First-principles data

crystal	symmetry	method	remark	alloy formation enthalpy from the P21/c parent compounds BaSnO2 and SrSnO2 [meV/atom]
BaSr3Sn4O8	P1	SevenNet-l3i5+D3(BJ) (machine-learned potential)	doubtful: the cell and its end members may not have kept one structure	5.904